Computed values

1. low-cristobalite SiO2(101) with surface Si–CH3 species at an areal density of 4.9 nm⁻², surface Si atom (bonded to 3 O, and to F of the adsorbate; 2.3 Å below the adsorbate-free surface's top heavy atom) beside reacted F2 (split into CH3F (with CH3 from the slab, with no bond to the surface) and F (on Si)), coverage 0.61 per nm²: r2SCAN+rVV10 (remark: other products may be lower) minimum Si–O bond length 1.60 Å, length of the longest silicon–oxygen bond 1.61 Å, Si–F(ads) bond length 1.59 Å